DFT results

With r²SCAN, we obtain for scandium nitride (Sc2N) [P63mc] a minimum Sc–N interatomic distance of 2.21 angstrom. Calculations on LaPt3Sb [I4mm] with r²SCAN yield a minimum Pt–Sb interatomic distance of 2.56 angstrom and a minimum La–Pt interatomic distance of 3.10 angstrom.